Simulation summary

Crystal  Case  Theory  Remark  log10 of the pseudo-first-order rate constant (s⁻¹) for reaction of a free site with the gas at 1 Torr and 100 °C  log10 of the pseudo-first-order rate constant (s⁻¹) for reaction of a free site with the gas at 1 Torr and 200 °C  log10 of the pseudo-first-order rate constant (s⁻¹) for reaction of a free site with the gas at 1 Torr and 300 °C  log10 of the pseudo-first-order rate constant (s⁻¹) for reaction of a free site with the gas at 1 Torr and 400 °C  Base-10 log of the elementary-step rate constant, in s⁻¹, from the adsorbed initial state at 100 °C  Base-10 log of the elementary-step rate constant, in s⁻¹, from the adsorbed initial state at 200 °C
4H-polytype SiC(0001) carrying one H on every surface Si atom  reaction Si-H* + AlMe3 → Si-AlMe2* + CH4 (ligand exchange on a hydrogen-ended surface), cell area 0.98 nm²  transition-state theory on HSE06-D3(BJ)//r²SCAN+rVV10 with a ωB97M-V cluster correction  not checked against measurements; on the hexagonally stacked one of this polytype's two terraces  -20.3  -16.2  -13.4  -11.4  -14.2  -8.8